## HfTiInN [P-3m1]
r²SCAN+D3(BJ)-ATM results
density of states N(E) averaged over approximately EF ± 0.2 eV: 0.406 states/eV per atom

## YAgSeS [P3m1], +1% (0001) biaxial strain
HSE06 results
theoretical E_gap: 2.6 eV